First-principles data

ordered Ga0.6Al0.4P0.8As0.2 (space group Cm) was studied in MACE-MPA-0 (machine-learned potential) (remark: without LO-TO splitting), where its maximum zone-center phonon frequency (no LO-TO splitting) equals 419 1/cm. Within PET-OMAD-S (machine-learned potential), PdPtTe2 (space group P-3m1) (remark: without LO-TO splitting) is found to have a maximum zone-center phonon frequency (no LO-TO splitting) of 176 1/cm.